Formula, Space group, System, Functional, Remark, Density of states within about 0.4 eV of the Fermi level [states/eV per atom]
Pd₄Se₃S₅, "R3, rhombohedral", +0.8% (0001) biaxial strain, PW91, -, 0.580
Ru₅Cu₂Al₇ intermetallic, "P4/mmm, tetragonal", +1.6% (001) biaxial strain, r2SCAN, "doubtful: the average over energy may be far from the value at the Fermi level itself, and can even change the other way", 0.440